Calculated properties

Ru substituting for Al at the Σ9 (221)[1-10] symmetric tilt grain boundary in CsCl-type RuAl (substituting for Al 2.6 Å from the boundary plane, one antisite atom per 0.80 nm²) was studied in r2SCAN (remark: not checked against measurements), where its E_seg relative to a substitutional site in bulk RuAl (negative if bound) equals 0.15 eV.